Calculated properties

We ran r2SCAN on the (001) surface of Zr3SiC (space group Cmcm) and found that its surface energy is 2.19 J m-2.

When a (201) slab of Zn2Sn2As3P (space group C2) is calculated with r²SCAN+rVV10, the surface energy is 0.92 J m-2.

We ran r2SCAN on a (12-35) slab of Ra4SrZr5O15 (space group R-3m) and found that its surface energy is 1.42 J m-2.

When a (10-11) slab of Sc4SnN3 (space group P63/mmc) is calculated with r2SCAN, the surface energy is 1.56 J m-2.

We ran r2SCAN on a (10-11) slab of CsAsTeO6 (space group P312) and found that its surface energy is 0.53 J m-2.

When a (111) slab of Hf6Cu7Zn16 (space group Fm-3m) is calculated with r²SCAN+rVV10, the surface energy is 1.94 J m-2.

We ran r2SCAN on a (20-1) slab of Er2FeSi2 (space group C2/m) and found that its surface energy is 1.13 J m-2.

We ran r2SCAN on a (11-2) slab of Fe5Sn (space group C2/m) and found that its surface energy is 1.84 J m-2.

We ran r2SCAN on a (011) slab of BaSr7Cr8O32 (space group P1) (spin-unpolarized) and found that its surface energy is 0.38 J m-2.

We ran r²SCAN+U+rVV10 on a (331) slab of double perovskite Ba2NiMoO6 (remark: may be polar) and found that its surface energy is 1.42 J m-2.

We ran r2SCAN on a (112) slab of Si2BAs (space group I-42d) and found that its surface energy is 1.46 J m-2.

We ran r²SCAN+rVV10 on a (0001) slab of 3R-niobium diselenide and found that its surface energy is 0.19 J m-2.

We ran r2SCAN on the (010) surface of BaAg2SiS4 (space group I222) and found that its surface energy is 0.35 J m-2.

We ran r²SCAN+rVV10 on a (001) slab of Ag2CdSiTe4 (space group I-42m) (remark: may be polar) and found that its surface energy is 0.86 J m-2.

We ran r2SCAN on a (0001) slab of Ti3NbIn2N2 (space group P3m1) and found that its surface energy is 1.84 J m-2.

We ran RPBE on the (103) surface of BiGa2Te3 (space group Immm) and found that its surface energy is 0.07 J m-2.